First-principles data

Formula & Symmetry & Functional & Wave-like tunneling fraction of κ$_{L}$ at 300 K from the Boltzmann transport equation with HSE06 [%] & κ$_{ph}$ anisotropy ratio (max/min, 300 K, HSE06-BTE) & Lowest directional lattice thermal conductivity at 300 K from the Boltzmann transport equation with HSE06 [W m-1 K-1] & Average phonon broadening relative to mode frequency at 300 K from the BTE with the HSE06 hybrid functional [%] & Tr(κ$_{ph}$)/3 at 300 K at the HSE06 level [W m-1 K-1] \\
\hline
Mg8ZnN6 & P63/mcm & Boltzmann equation in the hybrid HSE06 & 9.41 & 1.39 & 6.90 & 2.18 & 7.8 \\